DFT results

HSE06+D3(BJ) predicts that fluorite-type plumbic oxide has a calculated bandgap of 0.00 eV. In the lab, PbO2 (β, P42/mnm) shows an optical gap of 1.7 eV. PBEsol+DMFT predicts that orthorhombic VIr5 (Cmmm, No. 65) has a calculated bandgap of 0.00 eV.